Relaxed structures from a DFT study of As on Ga's site near the interface of pseudomorphic In0.5Ga0.5As on InP(001)

They can include metastable forms and reference structures, such as a clean host or a free molecule. Learned potentials proposed many of the starting structures, and made any amorphous part.

A periodic cell (As113Ga47In144P80), relaxed in HSE06:
384
Lattice="11.8138 11.8138 0 -11.8138 11.8138 0 0 0 35.5036" pbc="T T T"
As -1.535 1.57 0.744
As 1.535 4.339 0.746
As -7.442 7.476 0.744
As -1.536 7.477 0.746
As 4.371 7.476 0.746
As -4.372 10.246 0.746
As 1.534 10.246 0.746
As 7.441 10.245 0.744
As -7.441 13.382 0.745
As -1.536 13.382 0.746
As 4.37 13.383 0.744
As -4.372 16.151 0.746
As 1.534 16.152 0.744
As 7.441 16.154 0.743
As -1.535 19.288 0.743
As 1.537 22.059 0.744
In 0.001 0.001 2.175
Ga -2.954 2.956 2.225
Ga 2.954 2.953 2.228
In -5.907 5.908 2.178
In -0.001 5.908 2.177
In 5.907 5.907 2.178
Ga -8.86 8.861 2.227
Ga -2.954 8.861 2.229
Ga 2.952 8.861 2.228
Ga 8.86 8.859 2.225
In -5.906 11.814 2.179
In -0.001 11.814 2.179
In 5.905 11.814 2.175
Ga -2.954 14.767 2.229
Ga 2.952 14.768 2.228
In -0.001 17.72 2.178
As -1.598 4.455 3.669
As 4.31 4.453 3.67
As -4.31 7.361 3.671
As 1.596 7.361 3.67
As -7.504 10.361 3.671
As -1.598 10.361 3.672
As 4.309 10.362 3.669
As 10.218 10.359 3.664
As -10.216 13.267 3.669
As -4.31 13.267 3.672
As 1.596 13.268 3.671
As 7.502 13.27 3.664
As -1.597 16.268 3.671
As 4.309 16.268 3.668
As -4.309 19.174 3.669
As 1.598 19.174 3.668
In 0 2.954 5.112
In -5.907 8.861 5.117
In -0.001 8.861 5.117
In 5.907 8.861 5.112
Ga 8.86 11.814 5.145
In -5.907 14.768 5.117
In 0 14.768 5.117
In 5.905 14.767 5.113
In 0.001 20.675 5.113
Ga -2.955 5.906 5.158
Ga 2.953 5.907 5.155
Ga -8.86 11.814 5.158
Ga -2.954 11.814 5.16
Ga 2.953 11.815 5.158
Ga -2.953 17.722 5.158
Ga 2.953 17.721 5.156
As -4.325 4.421 6.604
As 1.584 4.423 6.601
As -1.585 7.391 6.606
As 4.323 7.392 6.601
As -10.23 10.328 6.605
As -4.323 10.329 6.608
As 1.584 10.33 6.606
As 7.493 10.335 6.595
As -7.491 13.299 6.606
As -1.584 13.299 6.608
As 4.322 13.3 6.605
As 10.227 13.293 6.595
As -4.322 16.238 6.606
As 1.585 16.238 6.605
As -1.583 19.208 6.604
As 4.321 19.204 6.605
Ga 2.952 2.955 8.071
In 0 5.905 8.072
In 5.906 5.91 8.072
Ga -8.861 8.859 8.074
Ga -2.955 8.859 8.075
Ga 2.954 8.859 8.071
Ga 8.861 8.871 8.064
In -5.908 11.814 8.075
In 0 11.814 8.075
In 5.911 11.815 8.068
In 11.809 11.814 8.068
Ga -2.953 14.77 8.075
Ga 2.953 14.769 8.074
Ga 8.859 14.757 8.064
In 0.002 17.723 8.072
In 5.904 17.719 8.072
As -1.591 4.414 9.527
As 4.314 4.433 9.539
As -4.317 7.379 9.54
As 1.593 7.382 9.539
As -7.5 10.335 9.542
As -1.591 10.336 9.543
As 4.321 10.337 9.533
As 10.223 10.339 9.542
As -10.229 13.291 9.533
As -4.316 13.292 9.543
As 1.592 13.293 9.542
As 7.497 13.289 9.542
As -1.591 16.249 9.541
As 4.315 16.244 9.545
As -4.317 19.214 9.527
As 1.591 19.199 9.545
In -0.001 2.951 11.01
Ga -2.954 5.884 10.99
Ga 2.953 5.907 11.01
In -5.907 8.858 11.01
In 0.002 8.858 11.009
In 5.907 8.864 11.01
Ga -8.869 11.816 11
Ga -2.954 11.814 11.008
Ga 2.962 11.813 11
Ga 8.86 11.814 11.011
In -5.909 14.771 11.009
In -0.001 14.77 11.01
In 5.905 14.764 11.014
Ga -2.954 17.745 10.99
Ga 2.953 17.721 11.014
In 0.002 20.678 11.014
As -1.58 7.343 12.449
As -4.328 16.286 12.449
As -4.324 4.434 12.48
As 1.583 4.436 12.478
As 4.323 7.379 12.478
As -10.227 10.347 12.482
As -4.319 10.341 12.479
As 1.596 10.345 12.465
As 7.49 10.347 12.483
As -7.504 13.284 12.464
As -1.589 13.288 12.479
As 4.319 13.281 12.482
As 10.23 13.282 12.482
As 1.582 16.253 12.484
As -1.584 19.194 12.48
As 4.324 19.189 12.484
Ga -2.954 2.952 13.931
Ga 2.952 2.952 13.926
Ga -2.951 8.815 13.887
Ga -8.858 8.862 13.932
Ga 2.954 8.863 13.927
Ga 8.86 8.863 13.931
In -5.922 11.813 13.948
In 0.014 11.816 13.948
Ga -2.957 14.813 13.887
Ga 2.95 14.766 13.932
In 0.001 0 13.974
In 0.001 5.904 13.971
In 5.905 5.911 13.971
In 5.905 11.815 13.974
In 0 17.726 13.973
In 5.906 17.716 13.973
As -1.536 10.224 15.334
As -4.372 13.404 15.334
As -1.596 4.405 15.421
As 4.3 4.415 15.415
As -4.306 7.402 15.418
As 1.606 7.4 15.415
As -7.499 10.317 15.422
As 4.307 10.315 15.421
As 10.216 10.315 15.422
As -10.215 13.314 15.421
As 1.591 13.311 15.422
As 7.503 13.314 15.422
As -1.602 16.226 15.418
As 4.307 16.219 15.421
As -4.312 19.224 15.421
As 1.599 19.223 15.421
In 0.002 2.953 16.916
Ga -2.954 5.901 16.866
Ga 2.953 5.907 16.859
In -5.913 8.846 16.911
In 0.016 8.838 16.917
In 5.904 8.862 16.916
Ga -8.859 11.815 16.866
As -2.954 11.814 16.869
Ga 2.951 11.814 16.866
Ga 8.86 11.814 16.866
In -5.924 14.791 16.917
In 0.005 14.782 16.911
In 5.905 14.766 16.915
Ga -2.954 17.728 16.866
Ga 2.953 17.721 16.869
In 0.001 20.676 16.915
As -4.374 4.52 18.352
As 1.538 4.521 18.35
As -1.536 7.287 18.352
As 4.368 7.294 18.35
As -10.277 10.43 18.351
As -4.417 10.363 18.437
As 1.528 10.431 18.35
As 7.441 10.43 18.35
As -7.436 13.198 18.35
As 4.369 13.199 18.351
As 10.279 13.199 18.35
As -1.491 13.265 18.437
As -4.372 16.342 18.352
As 1.537 16.341 18.354
As -1.534 19.109 18.352
As 4.369 19.102 18.353
In -2.954 2.952 19.909
In -8.86 8.861 19.911
In 2.951 8.863 19.909
In 8.86 8.863 19.909
In -8.858 14.766 19.909
In 2.952 14.768 19.911
In 0.001 0.001 19.955
In 0.001 5.901 19.957
In 5.904 5.914 19.957
In -2.942 8.82 19.953
In -5.93 11.82 19.989
In 0.023 11.809 19.989
In 5.905 11.814 19.955
In -2.965 14.808 19.953
In 0 17.725 19.958
In 5.906 17.717 19.958
P 1.472 1.498 21.409
P -1.471 4.406 21.41
P -4.442 7.38 21.435
P 1.469 7.404 21.408
P 7.377 7.409 21.41
P -7.395 10.313 21.429
P -1.469 10.313 21.421
P 4.434 10.317 21.409
P -4.439 13.315 21.421
P 1.487 13.316 21.429
P 7.377 13.311 21.408
P -7.377 16.224 21.408
P -1.466 16.249 21.436
P 4.435 16.221 21.411
P 1.471 19.221 21.411
P -1.471 22.131 21.408
In 0.001 2.952 22.903
In -2.952 5.889 22.884
In 2.953 5.907 22.866
In -5.91 8.857 22.91
In 0.004 8.856 22.911
In 5.905 8.863 22.903
In -8.872 11.815 22.88
In -2.954 11.814 22.874
In 2.965 11.814 22.88
In 8.86 11.814 22.866
In -5.912 14.772 22.911
In 0.002 14.771 22.91
In 5.907 14.765 22.904
In -2.955 17.74 22.884
In 2.953 17.721 22.867
In -0.001 20.677 22.904
P -4.427 4.426 24.37
P 1.482 4.437 24.357
P -1.481 7.373 24.362
P 4.425 7.377 24.357
P -10.339 10.344 24.368
P -4.427 10.343 24.36
P 1.484 10.343 24.362
P 7.388 10.346 24.359
P -7.392 13.285 24.362
P -1.481 13.285 24.36
P 4.432 13.285 24.368
P 10.332 13.283 24.359
P -4.427 16.256 24.362
P 1.484 16.254 24.363
P -1.48 19.203 24.37
P 4.422 19.188 24.363
In 2.951 2.956 25.834
In 0.002 5.905 25.834
In 5.904 5.91 25.834
In -2.953 8.859 25.831
In 2.955 8.859 25.834
In 8.858 8.868 25.839
In -5.909 11.815 25.832
In 0.001 11.814 25.832
In 5.911 11.814 25.838
In 11.809 11.815 25.838
In -2.954 14.77 25.831
In 2.955 14.769 25.834
In 8.861 14.76 25.839
In 0 17.724 25.835
In 5.906 17.719 25.835
In 2.951 20.673 25.834
P 1.474 1.478 27.306
P -1.475 4.429 27.306
P 4.43 4.432 27.305
P -4.432 7.383 27.304
P 1.476 7.383 27.305
P 7.381 7.386 27.306
P -7.383 10.338 27.304
P -1.476 10.337 27.303
P 4.432 10.337 27.306
P 10.336 10.341 27.313
P -4.432 13.291 27.303
P 1.476 13.291 27.304
P 7.384 13.287 27.313
P -1.476 16.246 27.304
P 4.431 16.244 27.309
P 1.475 19.198 27.309
In 0 2.954 28.78
In -2.953 5.906 28.777
In 2.953 5.907 28.78
In -5.907 8.861 28.775
In 0 8.861 28.775
In 5.906 8.861 28.78
In -8.861 11.814 28.777
In -2.954 11.814 28.775
In 2.953 11.814 28.777
In 8.86 11.814 28.788
In -5.907 14.768 28.775
In -0.001 14.768 28.775
In 5.907 14.767 28.779
In -2.954 17.722 28.777
In 2.953 17.721 28.78
In -0.001 20.675 28.779
P -7.388 7.392 30.249
P -1.482 7.391 30.248
P -4.425 10.331 30.247
P 1.481 10.33 30.248
P -7.389 13.298 30.248
P -1.483 13.298 30.247
P -4.426 16.237 30.248
P 1.481 16.237 30.249
P -1.481 1.486 30.254
P -4.425 4.424 30.25
P 1.482 4.424 30.251
P 4.424 7.391 30.251
P -10.332 10.331 30.25
P 7.387 10.329 30.254
P 4.424 13.297 30.25
P -1.483 19.205 30.25
In 0.001 0.001 31.705
In -2.954 2.955 31.742
In 2.954 2.954 31.74
In -5.907 5.908 31.703
In 0 5.908 31.703
In 5.907 5.907 31.703
In -8.86 8.861 31.74
In -2.954 8.861 31.738
In 2.952 8.861 31.74
In 8.86 8.859 31.742
In -5.907 11.814 31.701
In -0.001 11.814 31.701
In 5.905 11.814 31.705
In -2.954 14.767 31.738
In 2.952 14.767 31.74
In -0.001 17.721 31.703
P -1.471 4.454 33.196
P 4.436 4.452 33.196
P -4.436 7.364 33.194
P 1.47 7.363 33.196
P -7.377 10.359 33.195
P -1.472 10.359 33.194
P 4.434 10.358 33.196
P 10.343 10.358 33.196
P -10.342 13.27 33.196
P -4.436 13.269 33.194
P 1.469 13.269 33.195
P 7.377 13.27 33.196
P -1.472 16.265 33.194
P 4.435 16.266 33.195
P -4.437 19.175 33.196
P 1.471 19.176 33.194
In 0.001 2.955 34.646
In -5.906 8.862 34.646
In -0.001 8.861 34.646
In 5.906 8.86 34.646
In -5.906 14.767 34.646
In -0.001 14.767 34.646
In 5.906 14.768 34.646
In 0.001 20.674 34.646
In -2.954 5.909 34.693
In 2.953 5.907 34.693
In -8.859 11.814 34.693
In -2.954 11.814 34.693
In 2.951 11.814 34.693
In 8.86 11.814 34.693
In -2.954 17.719 34.693
In 2.953 17.721 34.693
